First-principles data

Rb3NaBe2H8 (space group P-3m1) | r²SCAN | electron mass (in the ab plane): 0.67 m_e | electron mass (along c): 0.49 m_e
Ba2Zn2SnSi (space group P-6m2) | HSE06 | theoretical band gap: 0.00 eV
Mn2CrGe (space group F-43m) | r²SCAN | states at the Fermi level: 0.45 per eV per atom
sodium peroxydisulfate (Na2S2O8) (space group P-1) | r²SCAN | electron density of states mass: 15 m_e | effective density of conduction states at 300 K: 1.4e+21 per cm³ | distance to the next conduction band: 1.83 eV | hole mass: 12 m_e | hole density of states mass: 15 m_e | effective density of valence states at 300 K: 1.5e+21 per cm³
Sc4Ga3Sn (space group Pmm2) | r²SCAN | states at the Fermi level per eV per atom of its element (Sc 3d): 1.17 | states at the Fermi level per eV per atom of its element (Ga 4s): 0.012 | states at the Fermi level per eV per atom of its element (Ga 4p): 0.35 | states at the Fermi level per eV per atom of its element (Sn 5s): 0.009 | states at the Fermi level per eV per atom of its element (Sn 5p): 0.21
Y3RhIr2Ga2Sn (space group Amm2) | r²SCAN (remark: metallic, and in good metals electrons carry most of the heat) | bulk over shear modulus: 3.50 | longitudinal sound speed: 4.25 km/s | transverse sound speed: 1.93 km/s | mean sound speed: 2.18 km/s | Debye temperature: 241 K | minimum lattice thermal conductivity: 0.62 W/(m K)
Zr2CoRu (space group P4/mmm) | r²SCAN | volume: 17.0 Å³/atom
V2Ni6Cu (space group P42/mnm) | r²SCAN | field gradient Vzz (V): 0.93 ×10²¹ V/m² | field gradient's asymmetry (V): 0.44 | quadrupole coupling size (V): 1.16 MHz | highest NQR line (V): 0.245 MHz | field gradient Vzz (Cu): -2.96 ×10²¹ V/m² | field gradient's asymmetry (Cu): 0.16
KAg2 (space group P63/mmc) | r²SCAN | elastic constant (C11): 63.9 GPa | elastic constant (C12): 27.2 GPa | elastic constant (C13): 24.7 GPa | elastic constant (C33): 62.5 GPa | elastic constant (C44): 15.4 GPa
C11H21O2P (space group P-1) | r²SCAN+rVV10 shifted to the HSE06 gap | refractive index at long wavelengths: 1.63 | electronic permittivity: 2.67 | refractive index at 589 nm: 1.65 | birefringence at long wavelengths: 0.119 | birefringence at 589 nm: 0.133 | Abbe number: 46
C4H6CdClN2O4P (space group P-1) | r²SCAN+rVV10 | mean Bader basin volume (Cd): 15.5 Å³ | mean Bader basin volume (C): 9.2 Å³ | mean Bader basin volume (P): 3.4 Å³ | mean Bader basin volume (O): 18.0 Å³ | mean Bader basin volume (N): 13.9 Å³ | mean Bader basin volume (H): 3.3 Å³
ZrVAl6 (space group P4/mmm) | r²SCAN | mean Bader basin volume (Zr): 16.2 Å³ | mean Bader basin volume (V): 15.0 Å³ | mean Bader basin volume (Al): 16.1 Å³
SrCo6O11 (space group P63/mmc) | r²SCAN+U | mean Bader charge (Sr): 1.65 e | mean Bader charge (Co): 1.58 e | mean Bader charge (O): -1.01 e
fcc praseodymium | r²SCAN | bulk modulus: 32 GPa; vs experiment: Pr (P63/mmc): bulk modulus 30.6 GPa (298 K, isothermal)
Ba2MnPt3Sn4 (space group P-4m2) | r²SCAN | field gradient Vzz (Ba): 3.74 ×10²¹ V/m² | field gradient's asymmetry (Ba): 0.42 | quadrupole coupling size (Ba): 21.4 MHz | highest NQR line (Ba): 11.0 MHz | field gradient Vzz (Mn): 0.67 ×10²¹ V/m² | field gradient's asymmetry (Mn): 0.00
Ca2NbPt4Ge3 (space group P-4m2) | r²SCAN | unscreened plasma energy of free electrons: 2.44 eV | least unscreened plasma energy over polarisations: 2.16 eV | lowest plasmon: 15.27 eV | sunlight absorbed by an opaque piece: 49 % | daylight through a 10 nm film: 26 % | width of hyperbolic range: 0.00 eV
Co3Si7 (space group Im-3m) | r²SCAN | theoretical least direct gap slope with log volume: -0.90 eV | hydrostatic bulk modulus: 185 GPa
Mg6Ir2Pt (space group P-3m1) | r²SCAN | elastic constant (C11): 187 GPa | elastic constant (C12): 76.9 GPa | elastic constant (C13): 39.6 GPa | elastic constant (C33): 183 GPa | elastic constant (C44): 41.5 GPa | elastic constant (C14): -19.1 GPa
K2SmYS4 (space group P2/m) | r²SCAN+rVV10 | mean electron mass: 0.59 m_e
C13H13BrO4S (space group P-1) | r²SCAN+rVV10 | energy above hull: 239 meV/atom | cohesive energy: 4.82 eV/atom | density: 1.75 g/cm³
Sc6CuAl5 (space group Cmmm) | r²SCAN | unscreened plasma energy of free electrons: 3.14 eV | least unscreened plasma energy over polarisations: 3.01 eV | lowest plasmon: 14.28 eV | plasmonic quality −ε1/ε2 at 633 nm: 0.01 | sunlight absorbed by an opaque piece: 46 % | daylight through a 10 nm film: 21 %
Ca8PdSn2 (space group C2/m) | r²SCAN | field gradient Vzz (Pd): 1.70 ×10²¹ V/m² | field gradient's asymmetry (Pd): 0.31 | quadrupole coupling size (Pd): 27.1 MHz | highest NQR line (Pd): 7.99 MHz | field gradient Vzz (Sn): 5.21 ×10²¹ V/m² | field gradient's asymmetry (Sn): 0.89
TlCdScTe3 (space group P21/m) | r²SCAN+rVV10 | volume: 31.9 Å³/atom
WMn3Pt12 (space group P4/mmm) | r²SCAN | electrons per atom (filled shells, W 5d): 4.8 | band centre from the Fermi level (filled shells, W 5d): -4.14 eV | electrons per atom (filled shells, Mn 3d): 5.5 | band centre from the Fermi level (filled shells, Mn 3d): -2.94 eV | electrons per atom (filled shells, Pt 5d): 9.0 | band centre from the Fermi level (filled shells, Pt 5d): -3.67 eV